- K₂SiTe₄ in P-1: r2SCAN+rVV10 density 3.88 g/cm³, cohesive energy 3.05 eV/atom
- SrIF in P6₃/mmc: r2SCAN density 4.92 g/cm³, energy above competing phases 72 meV/atom, cohesive energy 4.38 eV/atom
- Ta₂TcSbS₆ in C2/m, spin polarization neglected: optB86b-vdW density 6.41 g/cm³, states at Fermi level 0.006 per eV per atom
- Sc2N in R-3m: r2SCAN density 3.59 g/cm³, energy above competing phases 52 meV/atom, states at Fermi level 0.75 per eV per atom
- Sr-Hg compound SrHg₃ in P4/mbm: r2SCAN+rVV10 density 10.63 g/cm³, energy above competing phases 46 meV/atom, cohesive energy 1.48 eV/atom, states at Fermi level 0.48 per eV per atom
- LiLuCl₄ (lithium lutetium chloride) in P2/c: r2SCAN+D4 density 3.80 g/cm³, energy above competing phases 8 meV/atom
- Zr₃SiO₈ in I-42m: r2SCAN density 5.53 g/cm³, cohesive energy 7.24 eV/atom
- Zr₂ZnH₂ (zirconium zinc hydride) in I4/mmm: r2SCAN density 6.44 g/cm³, energy above competing phases 32 meV/atom, cohesive energy 3.98 eV/atom, states at Fermi level 0.44 per eV per atom
- CaIrH₆ (calcium iridium hydride) in R3m: r2SCAN density 4.42 g/cm³, energy above competing phases 277 meV/atom, cohesive energy 3.09 eV/atom, states at Fermi level 0.32 per eV per atom
- Ti-Tc-Pt compound Ti₂TcPt in Fm-3m: r2SCAN density 10.73 g/cm³, energy above competing phases 49 meV/atom, cohesive energy 6.14 eV/atom, states at Fermi level 0.82 per eV per atom
- GaGeP in P3m1: r2SCAN density 4.54 g/cm³, energy above competing phases 26 meV/atom, cohesive energy 3.69 eV/atom
- IBr in Cmcm: r2SCAN density 4.28 g/cm³, energy above competing phases -26 meV/atom [measured: IBr (Cmc21): density = 4.4157 g/cm³ (273 K)]
- Heusler Co₂TiAl: r2SCAN density 6.49 g/cm³, energy above competing phases -85 meV/atom, cohesive energy 5.04 eV/atom, states at Fermi level 0.25 per eV per atom
- Ni-Ga compound Ni₇Ga₈ in Pm-3m: r2SCAN density 8.59 g/cm³, energy above competing phases 57 meV/atom, cohesive energy 4.04 eV/atom, states at Fermi level 0.41 per eV per atom
- (NO₂)H₄F₅ in I-4: optB86b-vdW density 1.81 g/cm³, energy above competing phases 6 meV/atom
- KIF6 in R-3: r2SCAN+rVV10 density 3.91 g/cm³, energy above competing phases 20 meV/atom, cohesive energy 3.03 eV/atom
- PaFeC₂ (protactinium iron carbide) in Amm2: r2SCAN density 10.53 g/cm³, cohesive energy 6.78 eV/atom, states at Fermi level 0.209 per eV per atom
- CaMgZnN2 in P3m1: r2SCAN density 4.16 g/cm³, energy above competing phases -8 meV/atom, cohesive energy 3.76 eV/atom
- elpasolite Cs₂LiYBr₆: r2SCAN+rVV10 density 4.24 g/cm³, energy above competing phases -16 meV/atom, cohesive energy 3.74 eV/atom [measured: Cs2LiYBr6 (elpasolite, Fm-3m): density = 4.15 g/cm³ (single crystal, Ce-doped)]
- Hf₂ZnN (hafnium zinc nitride) in Cmcm: r2SCAN density 12.11 g/cm³, cohesive energy 5.84 eV/atom, states at Fermi level 0.393 per eV per atom
- Ag-Sn compound Ag₇Sn in P-6m2: r2SCAN density 10.08 g/cm³, energy above competing phases 10 meV/atom, cohesive energy 2.91 eV/atom, states at Fermi level 0.25 per eV per atom
- UO3 in Pm-3m: r2SCAN+rVV10 density 6.73 g/cm³, energy above competing phases 39 meV/atom, cohesive energy 6.84 eV/atom [measured: density = 6.7 g/cm³ (δ, cubic)]
- Cs₂GeO₃ in Cmce: r2SCAN+rVV10 density 5.08 g/cm³, energy above competing phases 10 meV/atom, cohesive energy 4.30 eV/atom
- Li₃PdHF₂ in P3m1: r2SCAN density 4.14 g/cm³, energy above competing phases 84 meV/atom, cohesive energy 3.75 eV/atom, states at Fermi level 0.08 per eV per atom
- TlOBr in Pmmn: r2SCAN+rVV10 density 7.27 g/cm³, energy above competing phases -5 meV/atom, cohesive energy 2.96 eV/atom
- GaAlCl4 in Pnma: r2SCAN+D4 density 2.40 g/cm³, energy above competing phases 25 meV/atom
- SrMg2Ag2 in I4/mmm: r2SCAN density 4.70 g/cm³, energy above competing phases 9 meV/atom, cohesive energy 2.41 eV/atom, states at Fermi level 0.55 per eV per atom
- CsAuCd₄As₂ (cesium gold cadmium arsenide) in R-3m: r2SCAN density 6.82 g/cm³, energy above competing phases 8 meV/atom, cohesive energy 2.12 eV/atom, states at Fermi level 0.10 per eV per atom
- PdGeSe in P2₁3: r2SCAN density 7.62 g/cm³, energy above competing phases 32 meV/atom, cohesive energy 3.91 eV/atom
- Zr₂HS₃Br₃ in P1: r2SCAN+rVV10 density 3.72 g/cm³, energy above competing phases 41 meV/atom, cohesive energy 4.50 eV/atom
- SrHCl in P4/nmm: r2SCAN+rVV10 density 3.57 g/cm³, energy above competing phases -55 meV/atom, cohesive energy 3.75 eV/atom [measured: density = 3.48 g/cm³ (PbClF type, 298 K)]
- GaTeBr in Pnnm: r2SCAN+D4 density 4.90 g/cm³, energy above competing phases -48 meV/atom [measured: GaTeBr (phase not stated): density = 4.83 g/cm³]